Simulation summary

- MgO, Hg incorporated on the Mg sublattice, charge -1, spin 1/2, about Oh symmetry, nucleus: Mg with 6 O at 2.10 to 2.11 Å, 5.15 Å from the atom with the most spin, mean of 24 alike: PBEsol on HSE06 geometries (remark: the isotropic part lacks core polarization) A_iso(²⁵Mg) -1.17 MHz, axial component b of the ²⁵Mg hyperfine tensor (A∥ = A_iso + 2b) -0.03 MHz